{"compound": "HfMoGe4", "space_group": "C2/m", "method": "DFT-PBEsol", "θD from elastic constants [K]": 437.6}
{"compound": "Sr2H2BrI", "space_group": "P4mm, tetragonal", "method": "PBEsol+D3(BJ)", "θD from elastic constants [K]": 265.8}
{"compound": "Al2InSe2S2", "space_group": "Cm, monoclinic", "method": "PET-OMat-S (machine-learned potential)", "θD from elastic constants [K]": 309.3}
{"compound": "RbMg4SbBi2", "space_group": "P4/mmm, tetragonal", "method": "DFT (LDA)", "θD from elastic constants [K]": 173.4}
{"compound": "Y2TeH4", "space_group": "R-3m, rhombohedral", "method": "vdW-DF-cx", "θD from elastic constants [K]": 452.6}
{"compound": "PbCaS2", "space_group": "R-3m, rhombohedral", "method": "WC", "θD from elastic constants [K]": 296.4}
{"compound": "Sc6GaN7", "space_group": "Immm, orthorhombic", "method": "DFT-PBEsol", "θD from elastic constants [K]": 833.0}
{"compound": "MgCd2S3", "space_group": "Immm, orthorhombic", "method": "DFT-r2SCAN", "θD from elastic constants [K]": 363.8}